baddeleyite-type HfO₂, complex of a titanium substitutional on hafnium and a nitrogen substitutional on oxygen, charge +2, spin 1/2, on the O site with 3 Hf at a mean 2.08 Å, about C1 symmetry, nucleus: Hf with 7 O at 2.02 to 2.25 Å, 3.04 Å from the atom with the most spin / DD-PBE0 on HSE06 geometries / net spin on the atom (in its Voronoi cell) 0.011 electrons